formula & space group & theory & result \\
\hline
Al$_2$GaIrSc$_3$Ge$_2$ & Amm2 & DFT-r2SCAN & average Bader volume of Sc 11.5 Å³; average Bader volume of Ir 32.9 Å³; average Bader volume of Ga 16.5 Å³; average Bader volume of Al 8.0 Å³; average Bader volume of Ge 28.3 Å³ \\
Nb$_3$Rb$_2$O$_5$Cl$_7$ & C2/c & DFT-r2SCAN & average Bader volume of Rb 29.0 Å³; average Bader volume of Nb 10.0 Å³; average Bader volume of O 15.4 Å³; average Bader volume of Cl 32.3 Å³ \\
Ga$_6$Pt$_7$Mg$_4$ & Im$\bar{3}$m & DFT-r2SCAN & average Bader volume of Mg 5.8 Å³; average Bader volume of Pt 23.1 Å³; average Bader volume of Ga 14.9 Å³ \\
YHSe & P$\bar{6}$m2 & DFT-r2SCAN & average Bader volume of Y 14.1 Å³; average Bader volume of H 7.8 Å³; average Bader volume of Se 28.1 Å³ \\
Mg2Pt4ZnSi3 & P-4m2 & DFT-r2SCAN & average Bader volume of Mg 6.4 Å³; average Bader volume of Pt 25.2 Å³; average Bader volume of Zn 12.0 Å³; average Bader volume of Si 12.8 Å³ \\
Na2Au & I4/mcm & DFT-r2SCAN & average Bader volume of Na 12.7 Å³; average Bader volume of Au 48.8 Å³ \\
Y3AuZn3 & Imm2 & DFT-r2SCAN & average Bader volume of Y 18.0 Å³; average Bader volume of Au 28.5 Å³; average Bader volume of Zn 24.7 Å³ \\
VCdCl$_4$ & C2/m & r²SCAN+U+rVV10 & average Bader volume of Cd 15.7 Å³; average Bader volume of V 11.5 Å³; average Bader volume of Cl 28.0 Å³ \\
L21 CrCo$_2$Si & - & DFT-r2SCAN & average Bader volume of Co 11.3 Å³; average Bader volume of Cr 9.2 Å³; average Bader volume of Si 11.8 Å³ \\
C$_4$H$_3$ClO$_4$ & P2$_1$/c & r²SCAN+rVV10 & average Bader volume of C 7.5 Å³; average Bader volume of H 2.7 Å³; average Bader volume of O 17.1 Å³; average Bader volume of Cl 29.6 Å³ \\
PuSrCsBr$_6$ & P$\bar{3}$1c & r²SCAN+U & average Bader volume of Cs 41.4 Å³; average Bader volume of Sr 19.8 Å³; average Bader volume of Pu 21.7 Å³; average Bader volume of Br 44.9 Å³ \\
ZnIrZr$_2$ & Amm2 & DFT-r2SCAN & average Bader volume of Zr 14.7 Å³; average Bader volume of Ir 25.9 Å³; average Bader volume of Zn 19.1 Å³ \\
Bi$_2$ZrCa & R$\bar{3}$m & r²SCAN+rVV10 & average Bader volume of Ca 15.0 Å³; average Bader volume of Zr 17.2 Å³; average Bader volume of Bi 43.0 Å³ \\
AuSn2P & R3m & DFT-r2SCAN & average Bader volume of Au 25.9 Å³; average Bader volume of Sn 20.6 Å³; average Bader volume of P 22.7 Å³ \\
ZnPt$_4$Ca$_2$Sb$_3$ & P$\bar{4}$m2 & DFT-r2SCAN & average Bader volume of Ca 14.7 Å³; average Bader volume of Pt 25.9 Å³; average Bader volume of Zn 14.8 Å³; average Bader volume of Sb 22.4 Å³ \\
Zr4SbN2S & P-6m2 & DFT-r2SCAN & average Bader volume of Zr 13.5 Å³; average Bader volume of Sb 27.9 Å³; average Bader volume of N 13.1 Å³; average Bader volume of S 21.6 Å³ \\